First-principles data

Calculations on a thin film exposing the (001) face of Fe2Pd6Ag (approximately 8 Å thick, indexed in the unit cell of the ordered structure) with HSE12s yield a magnetic moment of 0.9 μB per atom.

With MACE-MPA-0 (machine-learned potential), we obtain for Ba3In2Bi3Sb (Cm, No. 8) a formation energy of -0.7 eV per atom.

With r2SCAN+rVV10+SOC, we obtain for In substituting for Sb (next to 1 Au, 2 Pd and 1 Sb) in Pd3AuSb8 (R-3) (1 in 16) a density of states within about 0.4 eV of the Fermi level of 0.344 states/eV per atom.

Calculations on HfZrTi2As2 (Cmcm, No. 63) with DFT-r2SCAN yield a lattice constant a of 5.328 Å, a lattice constant b of 14.77 Å, a lattice constant c of 5.328 Å, a density of 8.165 g/cm³, a mean distance to the nearest neighbour of 2.704 Å and a mean distance from Hf to its 5 nearest neighbours of 2.771 Å.

With TM, we obtain for a neutral Zr-site vacancy in ZrPd5As (P4/mmm, No. 123) (28-site supercell, all Δμ = 0 relative to the elemental phases) (remark: doubtful: it includes the strain energy of another functional's geometry) a formation energy of 3.7 eV.

With MACE-MPA-0 (machine-learned potential), we obtain for a neutral In interstitial in Mg7In (C2/m) (32-atom cell, Mg-rich) a formation energy of 1.5 eV.

With vdW-DF-cx, we obtain for a neutral Br-site vacancy in CsSrSbBr6 (P312, No. 149) (27-site supercell, all Δμ = 0 relative to the elemental phases) (remark: doubtful: it includes the strain energy of another functional's geometry) a formation energy of 3.0 eV.

Calculations on P at the N position (next to 3 Mg and 2 Ta) in Mg2TaN3 (C2/c, No. 15) (1-in-24 replacement) with DFT-HSE06 yield a calculated widest gap near the Fermi level of 2.316 eV and a calculated gap between filled and empty levels of 2.316 eV.